LaYFe2CSi2 (space group Cm) by LDA (remark: doubtful: it includes the strain energy of another functional's geometry) → formation energy -0.7 eV per atom
(11-20) BaCuSb surface (space group P63/mmc, hexagonal), 4.5-Å-thick slab by r²SCAN+D3(BJ) → calculated band gap 1.0 eV
Fe5GaAl2 (space group I4/mmm, tetragonal), neutral aluminum-on-gallium antisite defect (Al_Ga), 32 atoms per supercell, pure elements as reference by r2SCAN (remark: doubtful: it relaxed to a cell whose proportions differ from the given one's by over 8%) → formation energy -0.3 eV
ZrTi5N6 (space group P4/mmm), neutral N vacancy (site 2 of 4), 48-atom cell by HSE12 → density of states within about 0.4 eV of the Fermi level 0.319 states/eV per atom